Computed values

Within r2SCAN on HSE06 geometries, a defect pair of F on the O site and Al on the Hf site in baddeleyite-type HfO2 (charge +1, spin 1/2, on the O site with 3 Hf at a mean 2.08 Å, about C1 symmetry, nucleus: O with 3 Hf at 2.12 to 2.21 Å and 1 O at 2.40 Å, with the most spin) (remark: a lower, rearranged state exists) is found to have a ¹⁷O CQ of -9.96 MHz and a net spin within the atom's Voronoi cell of 0.630 electrons.